With PET-OMat-S (machine-learned potential), we obtain for Cd substituting for Mg (site 2 of 6) in Mg4YCu (Cmmm) (1 in 32) a ΔE_sub of -0.33 eV.